Computed values

compound  system  theory  remark  heaped or upright form energy, taken relative to the flat-lying form [eV]
supported Nb_3 cluster on NH2- and NH-covered β-Si3N4(10-10) (4.5 and 4.5 per nm², respectively)  unreacted with the surface  rev-vdW-DF2  the same calculation in r2SCAN+rVV10 missed its lab check; may include a change of the surface itself; rests on an intact structure that is metastable against reacting with the surface; the flat form isn't level  0.45
supported 4-atom Zn cluster on hydroxylated m-HfO2(-111) bearing 2.3 terminal and 2.3 bridging OH groups per square nanometre  unreacted with the surface  rev-vdW-DF2  the same calculation in r2SCAN+rVV10 missed its lab check  -0.10
Mn ad-cluster of 5 atoms on Cu(100)  unreacted with the surface  DFT (PBEsol)  the same calculation in r2SCAN+rVV10 missed its lab check  0.66
Zn ad-cluster of 2 atoms on Al(111)  unreacted with the surface  r²SCAN+rVV10  this method missed its lab check  0.74
Sb_6 cluster on H-terminated 4H-SiC(0001) (one H per top-layer Si atom)  unreacted with the surface  r²SCAN+rVV10  this method missed its lab check; the flat form isn't level  -1.93